DFT results

- amorphous InGaZnO4 (cooled at 270 K/ps), O atom (bonded to 3 Ga; 1.98 Å from the defect) at interstitial H (charge -1; as a hydroxyl; nearest metals Ga at 2.5 Å, Zn at 2.6 Å, Ga at 2.6 Å, In at 2.8 Å and Ga at 3.0 Å): LAK on r²SCAN geometries (remark: such values missed their lab check; a learned potential made the glass; metals trap two of the electrons, and in HSE06 such forms are almost never as stable as charge +1; includes a lasting rearrangement of the glass) oxygen-17 quadrupolar coupling C_Q 4.35 MHz